Computed values

Ca3In4O9 (space group R32) by LAK (remark: doubtful: it includes the strain energy of another functional's geometry) → E_form -2.4 eV per atom
S4Sc5Sn (space group I4/m, #87) by PET-OMat-S (machine-learned potential) → volume per atom 19 A^3/atom
GeIr3La4 (space group Pmm2, #25), at p = 6 GPa by vdW-DF-C09 → DOS within ~0.2 eV of EF 0.543 states/eV per atom
SrFeBi2O6 (space group R3), +1% uniaxial strain along [0001] by r2SCAN → lattice constant a 5.761 Å, length of lattice vector c 15.36 Å, theoretical density 7.416 g/cm^3, average nearest-neighbour interatomic distance 2.142 Å, smallest first-neighbour distance of bismuth 2.215 Å, longest center-to-vertex distance in the Bi coordination polyhedron 2.414 Å
CdK2S4Si (space group I-42m, #121) by MN15-L → average electron effective mass 0.33 m0
VRe (space group Imma), on the lattice of VCr by PBEsol → vt (polycrystal) 3.604 km s⁻¹, Debye temperature ΘD from the average sound velocity 525.4 K
Al6CoPt (space group R3m, #160) by SevenNet-0 (machine-learned potential) → compression modulus 104 GPa
Ta7Pd6 (space group R-3m) by EAM (force field) (remark: without LO-TO splitting) → highest optical phonon frequency at Γ 286 cm⁻¹
SrCd5P4 (space group P-3m1) by HSE06 → theoretical energy gap 0.6 eV
Ti3VS3Se5 (space group P3m1) by BEEF-vdW → net spin moment 0.1 Bohr magnetons per atom
NiPdSiSr (space group R3m, #160) by SCAN (remark: doubtful: it includes the strain energy of another functional's geometry) → E_form -0.6 eV per atom
Fe4Pd4Pt5 (space group I4/m, #87) by PBEsol → lattice constant a 9.717 Å, length of lattice vector c 3.849 Å, theoretical density 14.85 g/cm^3, average nearest-neighbour interatomic distance 2.617 Å